First-principles data

We ran PBEsol on CsMnC3N3 in Fm-3m (-2.25% uniaxial strain along [111], other dimensions held) and found that its electronic DOS in a window of about ±0.4 eV centered on the Fermi energy is 0.229 states/eV per atom, its spin polarization near the Fermi level is -89.50 %, its largest local spin magnetic moment μ_spin is 1.443 μ_B, its elastic strain energy is 2.744 meV atom⁻¹ and its stress along the uniaxial loading direction (positive for tension) is -2.365 GPa.
When IrIn2 in Fddd (+3% biaxial strain in the (001) plane, other dimensions held) is calculated with HSE06, the electronic DOS in a window of about ±0.4 eV centered on the Fermi energy is 0.428 states/eV per atom, the elastic strain energy is 29.93 meV atom⁻¹ and the average in-plane stress (tensile positive) is 7.475 GPa.
We ran HISS+SOC on CoPtIr2Ge2Si6 in No. 6 ((001) biaxial strain, ε = -2%) and found that its electronic DOS in a window of about ±0.4 eV centered on the Fermi energy is 0.216 states/eV per atom.
We ran MS1 on Nb2MoAl in No. 123 and found that its electronic DOS in a window of about ±0.4 eV centered on the Fermi energy is 0.692 states/eV per atom and its energy relative to the Fm-3m ordering is -69.55 meV atom⁻¹.
When Lu2AsTe in No. 164 is calculated with PBEsol, the electronic DOS in a window of about ±0.4 eV centered on the Fermi energy is 0.366 states/eV per atom, the largest normal-mode wavenumber at the simulation cell's Brillouin-zone center is 212.6 1/cm and the energy relative to the P63/mmc ordering is 99.83 meV atom⁻¹.
We ran OFR2 on MnFe11Ir4 in Pm-3m (-1.6% biaxial strain in the (001) plane) and found that its electronic DOS in a window of about ±0.4 eV centered on the Fermi energy is 0.841 states/eV per atom, its spin polarization near the Fermi level is 14.28 %, its largest local spin magnetic moment μ_spin is 2.806 μ_B, its elastic strain energy is 6.471 meV atom⁻¹ and its average in-plane stress (tensile positive) is -4.772 GPa.
We ran r2SCAN+D3(BJ)-ATM on Sc4CSeS2 in Cccm and found that its electronic DOS in a window of about ±0.4 eV centered on the Fermi energy is 0.354 states/eV per atom and its energy relative to the I4/mmm ordering is 12.00 meV atom⁻¹.
When Co4FePtNi12 in No. 2 (+1% [100] uniaxial strain) is calculated with HSE06, the electronic DOS in a window of about ±0.4 eV centered on the Fermi energy is 0.263 states/eV per atom, the spin polarization near the Fermi level is -20.63 % and the largest local spin magnetic moment μ_spin is 3.344 μ_B.
When PbSi7C3Ge5 in R3m (at 8 GPa) is calculated with HSE12, the electronic DOS in a window of about ±0.4 eV centered on the Fermi energy is 0.045 states/eV per atom.
We ran PBEsol on CuCo2Al3 in I4/mmm and found that its electronic DOS in a window of about ±0.4 eV centered on the Fermi energy is 0.506 states/eV per atom.
We ran PBEsol on anticotunnite magnesium silicide and found that its electronic DOS in a window of about ±0.4 eV centered on the Fermi energy is 0.228 states/eV per atom.
We ran HISS on CoIn2 in No. 70 and found that its electronic DOS in a window of about ±0.4 eV centered on the Fermi energy is 0.385 states/eV per atom.